First-principles data

r²SCAN, with the LDA for the positron, unrelaxed gives Ta5W (C2/m, no. 12) (vacancy: Ta1) a positron lifetime with Ta1 missing of 206 ps.